Simulation summary

According to r²SCAN+rVV10//rev-vdW-DF2, the reaction CH3C(C)OH* → CH3C(C)O* + H* on Ru(0001) (remark: the same calculation in rev-vdW-DF2 missed its lab check) has an activation barrier from the adsorbed reactant of 0.67 eV.

At the optB88-vdW//rev-vdW-DF2 level, Mo–I bond scission in MoI* to give Mo* and I* on Si-modified Mo(110) (14.3 Si adatoms per nm²) (cell cross-section 1.12 nm^2) (remark: the same calculation in rev-vdW-DF2 missed its lab check on clean surfaces' barriers; the surface itself rearranges; an adsorbed state may be short-lived; the layer rearranges into a higher form than its reference, and a lower one may exist; the top lies below the separated reactants or products) shows an activation barrier from the adsorbed reactant of 0.19 eV.

At the RPBE//rev-vdW-DF2 level, the dissociation of adsorbed CH3CHOH into adsorbed CH3CHO and H on Rh(111) shows an activation barrier from the adsorbed reactant of 0.77 eV.